Simulation summary

gas-phase reaction Te(iPr)Cl → TeCl + iPr by a collision-limit estimate on ωB97M(2)//PBE0-D3(BJ) (remark: not checked against measurements; spin-orbit coupling is treated only roughly) => maximum possible log10 k∞ at 200 °C, k∞ in s⁻¹ -5.2, maximum possible log10 k∞ at 300 °C, k∞ in s⁻¹ -1.1, maximum possible log10 k∞ at 400 °C, k∞ in s⁻¹ 1.8
gaseous CF3⁺, singlet, cation of: trifluoromethyl radical by ωB97X-D3(BJ) => zero-point energy 0.399 eV
reaction MoCp2Cl2* + Si* → MoCp2Cl* + SiCl* on Mo(110) by harmonic transition-state theory on RPBE//rev-vdW-DF2 (remark: the barrier may be too low, as DFT didn't follow the whole path; the barrier may be far too high, as the path may not begin at the reactant's lowest pose) => log10(k_f/s⁻¹) at 200 °C, per site at unit coverages 4.9, log10(k_f/s⁻¹) at 300 °C, per site at unit coverages 6.3, log10(k_f/s⁻¹) at 400 °C, per site at unit coverages 7.4, log10 of the reverse rate constant in s⁻¹ at 300 °C, per site at unit coverages -11.9
Cl_i in a-In-Ga-Zn-O (In:Ga:Zn = 2:2:1), where the charge -1 state is a chloride ion with Cl bound to one In at 2.59 Å and another at 2.74 Å, Fermi energy at the conduction band edge, relative to half a Cl2 molecule by r2SCAN (remark: a learned potential made the glass; not checked against measurements; one site in one model) => formation energy at charge -1 -1.49 eV
isolated slab with 8 metal-atom layers built from bulk P21/c HfO2 in the (-111) orientation, H2O coverage of 4 per 44 Å² on each side by r2SCAN+rVV10 (remark: not checked against measurements) => effective coordination number in cation layer 1 from the surface, averaged over both faces 6.7, effective coordination number in cation layer 2 from the surface, averaged over both faces 6.8, effective coordination number in cation layer 3 from the surface, averaged over both faces 6.8, effective coordination number in cation layer 4 from the surface, averaged over both faces 6.8
Ru(0001) surface with adsorbed Ru(CH3NC(CH3)NCH2) by rev-vdW-DF2 (remark: this method missed its lab check) => ΔE_f [Ru(s), CH4(g), NH3(g), H2(g) reference] 4.30 eV
wurtzite BeO [P63mc], Li incorporated on the Be sublattice, charge state -1, free-carrier scattering neglected, directionally averaged by HSE06 (partly with r2SCAN force constants) + T-matrix and Boltzmann transport (remark: the same calculation in r2SCAN missed its lab check on dopants that give free carriers; the defect's scattering is probably a little low) => phonon thermal conductivity at 300 K and a defect density of 1 × 10¹⁷ cm⁻³ 382 W/m-K, κ_lat(300 K) at a defect concentration of 1×10¹⁸ cm⁻³ 380 W/m-K, κ_L at 300 K with 1 × 10¹⁹ defects/cm³ 359 W/m-K, 300 K lattice thermal conductivity at a defect density of 1E20 cm-3 250 W/m-K, phonon thermal conductivity at 300 K and a defect density of 1 × 10²¹ cm⁻³ 107 W/m-K
vacancy-compensated Ba-doped ZrO2 (monoclinic, P21/c) with 3.12% Ba on cation sites and 1.56% vacancies on O sites, 0% biaxial strain relative to the polar phase's (001) plane, lowest-energy orientation for this phase, one Zr31BaO63 SQS cell by r2SCAN (remark: not checked against measurements) => average clamped static dielectric constant 20.7, out-of-plane static dielectric constant (constant strain, long axis parallel to the film normal, twofold axis perpendicular to it) 17.5, ε_∞ (mean) 4.86, lowest eigenvalue of the clamped static dielectric tensor 17.1, ε_2^S (static, ε_1^S ≤ ε_2^S ≤ ε_3^S, principal values) 22.3, highest principal component of the static clamped-strain permittivity 22.7
gaseous AsCl2(NCO), name: dichloro(isocyanato)arsine by binary-encounter-Bethe (BEB) theory on Hartree-Fock orbitals with an ωB97M-V threshold (remark: not checked against measurements) => total EI cross section (12 eV) 0.122 Å², total EI cross section (15 eV) 1.19 Å², total EI cross section (20 eV) 3.91 Å², total EI cross section (30 eV) 8.10 Å², total EI cross section (50 eV) 11.8 Å², total EI cross section (70 eV) 12.7 Å²
lone Y adatom on a suspended 1H-MoS2 sheet, one layer thick, with a 21.8° tilt boundary of pentagons and heptagons with S-S bonds by r2SCAN+rVV10 (remark: not checked against measurements; assumes that the spin changes freely; leaving the opening costs more) => through-plane migration barrier across the sheet from the landing site 1.21 eV
CoF2 adsorbed on Co/Si-terminated CoSi(100) by detailed balance with unit sticking on optB88-vdW//rev-vdW-DF2 (remark: the same calculation in rev-vdW-DF2 missed its lab check on binding energies; some starts fell apart, so it may be short-lived) => log10 of the desorption rate constant in s⁻¹ at 200 °C -14.7, log10 of the desorption rate constant in s⁻¹ at 300 °C -9.1, log10 of the desorption rate constant in s⁻¹ at 400 °C -5.2
SiO2 (amorphous, surface OH: 4.1 nm⁻²), band of the Si-O stretch of O bonded to Hf and Si (one mode per cell) at the reacting site after the step O-H* + Hf(NEtMe)4 → O-Hf(NEtMe)3* + HNEtMe, in-plane cell area of 1.5 nm² by rev-vdW-DF2 (remark: not checked against measurements; one small patch, and a learned potential made the glass; the product may have lower forms) => I_IR per cell (E ⊥ surface) 230 km/mol